Calculated properties

We ran DD-PBE0 on HSE06 geometries on Co replacing La (Co_{La}) in hexagonal lanthanum oxide [#164] (charge 0, spin 2, about Cs symmetry, nucleus: Co with 4 O at 1.83 to 1.95 Å, part of the defect and with the most spin) (remark: not checked against measurements) and found that its quadrupole coupling eQVzz/h of ⁵⁹Co is 138 MHz.
We ran r2SCAN ΔSCF on r2SCAN+rVV10 geometries on a Cl atom (in Cl3OW; bonded to W, and to 3 Mo of the surface) of reacted WOCl4 (split into Cl3OW (on Mo) and Cl (on Mo)) on pristine molybdenum (110) substrate (surface concentration Γ = 0.89 nm⁻²) (remark: not checked against measurements; other products may be lower) and found that its core-level Cl 2p3/2 binding-energy shift (relative to Cl bonded to W in gaseous WOCl4, after adding the adsorbate-free surface's work function) is -1.76 eV, its initial-state part of the Cl 2p3/2 shift (relative to Cl bonded to W in gaseous WOCl4, after adding the adsorbate-free surface's work function) is 0.84 eV and its final-state (screening) part of the Cl 2p3/2 shift (relative to Cl bonded to W in gaseous WOCl4, after adding the adsorbate-free surface's work function) is -2.60 eV.
When Y replacing Ga (Y_{Ga}) in gallium antimonide (neutral charge state, relaxed off-site Y, interstitial-vacancy-like configuration) is calculated with r2SCAN, the distance from Y to Sb (the 3 nearest Sb among the neighbors of Y and of its starting site) is 2.95 Å, the stretching force constant between Y and Sb (the 3 nearest Sb among the neighbors of Y and of its starting site) is 4.7 eV/Å², the distance from Y to Ga (the 3 nearest Ga among the neighbors of Y and of its starting site) is 3.01 Å, the stretching force constant between Y and Ga (the 3 nearest Ga among the neighbors of Y and of its starting site) is 2.6 eV/Å², the distance from Y to Sb (the 4th to 6th nearest Sb among the neighbors of Y and of its starting site) is 3.30 Å and the stretching force constant between Y and Sb (the 4th to 6th nearest Sb among the neighbors of Y and of its starting site) is 1.3 eV/Å².
We ran RPBE//r2SCAN+rVV10 on the etch step (*C)3Si(OH) + H2O(g) → (*C)2Si(OH)2 + *CH (H2O breaking the Si-C back bond) on 4H-SiC(0001) with a single hydrogen atom chemisorbed on each first-layer Si atom (simulation box with 0.98 nm² in-plane area) (remark: r2SCAN+rVV10 missed its lab check on barriers; on the hexagonally stacked one of this polytype's two terraces) and found that its activation barrier (from the adsorbed state) is 3.50 eV, its transition-state energy (relative to the separated reactants) is 3.36 eV and its reverse barrier is 1.33 eV.
When a defect pair of Be replacing Ga and Hf replacing Ga (Be_{Ga}–Hf_{Ga}) in beta-gallium oxide [#12] (charge 0, at a 6-fold site of Ga and a 4-fold site of Ga, C1 symmetry, atom: the defect's Be, with 4 O as neighbours) is calculated with r2SCAN, the on-site force constant (stiffest axis, with all other atoms held) is 15.6 eV/Å², the on-site force constant (middle axis, with all other atoms held) is 10.8 eV/Å² and the on-site force constant (softest axis, with all other atoms held) is 8.39 eV/Å².
We ran r2SCAN on Cu replacing Al (Cu_{Al}) in Mo3Al [#223] and found that its Bader charge of Cu is -0.49 e, its magnetic moment of Cu is 0 μB, its relaxation volume is -2.2 Å³ and its shortest Cu-Mo distance is 2.74 Å.
When the reaction In-O + NH3 → In-NH2 + H-O of one molecule with one In-O bond in InGaZnO4 with an amorphous structure (site: 2.14 Å In–O bond (typical), attacked In CN 6 (O), leaving O with 1 Ga and 2 In neighbours at 120° and 131° to the bond, transition state) is calculated with r2SCAN+rVV10 (remark: a learned potential made the glass; other bonds change too), the distance from the attacked In to the leaving O is 3.39 Å, the distance from the attacked In to the molecule's N is 2.13 Å, the distance from the molecule's N to the transferred H is 1.17 Å and the distance from the leaving O to the transferred H is 1.21 Å.
We ran HSE06 on Sc-vacancy-assisted migration of Sc-site Ca in cubic scandium oxide [#206] (path: the lowest for long-range travel, charge -4) (remark: the pair may not be bound; a rival form or path lies close; not checked against measurements) and found that its lowest principal value of the saddle's elastic dipole less the ground state's orientation average (positive if it expands the crystal) is -7.8 eV, its middle principal value of the saddle's elastic dipole less the ground state's orientation average (positive if it expands the crystal) is 4.5 eV and its highest principal value of the saddle's elastic dipole less the ground state's orientation average (positive if it expands the crystal) is 6.6 eV.
When the etch step (*N)SiF3 + CHF3(g) → *N(CHF2) + SiF4(g) (CHF3 breaking the last Si-N back bond; once the site has reacted with 2 HF) on β-Si3N4(0001) slab capped with 6.0 NH2/nm² and 6.0 NH/nm² (simulation box with 1.50 nm² in-plane area) is calculated with HSE06-D3(BJ)//r2SCAN+rVV10 with a ωB97M-V cluster correction (remark: not checked against measurements), the adsorption energy before reaction (negative if bound) is -0.32 eV, the reaction energy (from the separated reactants to the separated products) is -0.30 eV and the reaction energy (from the separated reactants to the adsorbed products, before desorption) is -0.68 eV.
We ran LAK on r2SCAN geometries on an O atom (bonded to 2 Ga and 1 Zn; 3.54 Å from the defect) at an O vacancy with one H 2.2 Å away (charge -1; as H on metal; the missing O was bonded to 2 Ga and 1 Zn; the metals nearest to the vacant site are Ga at 1.6 Å, Zn at 1.7 Å, Ga at 2.7 Å, Zn at 3.1 Å and Zn at 3.2 Å) in amorphous InGaZnO_x (In/Ga/Zn molar ratio 1/1/2) (remark: such values missed their lab check; a learned potential made the glass; metals trap two of the electrons, and in HSE06 such forms are almost never as stable as charge +1; includes a lasting rearrangement of the glass) and found that its quadrupole coupling C_Q of ¹⁷O is 4.80 MHz.
We ran HSE06 (relaxed in HSE06) on interstitial O in amorphous In-Zn oxide (In:Zn = 1:5) (remark: a learned potential made the glass; not checked against measurements; it may sooner change its charge at most sites; a lower hop is often missed) and found that its standard deviation over sites of the lowest single-hop barrier (charge -2, the spare oxide ion moves on) is 0.39 eV and its standard deviation over sites of the lowest single-hop barrier (charge 0, the O-O bond passes to another pair of O) is 0.21 eV.
When the reaction Al(C2H5)3* → Al(C2H5)2* + C2H5* on Al-terminated γ-TiAl(110) precovered with 6.6 I per nm² (1.37 nm² cell) is calculated with harmonic transition-state theory on RPBE//rev-vdW-DF2 (remark: the surface itself rearranges; may include a further rebuilding of the surface; only an estimate, as no saddle converged; may be too fast, as any rise to the separated fragments isn't counted), the log10 of the reaction probability per collision from the gas (300 °C, if the layer doesn't block it) is -29.6.